DFT results

r²SCAN+rVV10 gives a surface Ir atom (bonded to 9 Ir, and to F of the adsorbate; 1.2 Å below the adsorbate-free surface's top heavy atom; one of 3 alike) beside reacted ClF3 (split into Cl (on Ir) and 3 × F (on Ir)) on Ir(111), with a quarter layer of O in fcc hollows (2×2) (coverage 0.98 per nm²) (remark: other products may be lower) a shortest bond length Ir-Ir of 2.68 Å, a longest bond length Ir-Ir of 2.74 Å and a bond length Ir-F (to the adsorbate) of 1.94 Å.